crystal, case, theory, remark, stored energy E_stored of the displacement damage after structural relaxation [eV]
Si2N2O, "O PKA, sinoite phase, lattice parameters c < b < a, knock-on atom bound to 2 Si, supercell of 200 atoms at 0 K, launched with 15.7 eV in the [-0.15 1 0.99] direction, 64° from head-on toward a bonded neighbour, O atom 3.3 Å ahead and 0.7 Å off the launch line, single run", HSE06 on r2SCAN geometries, not checked against measurements, 8.49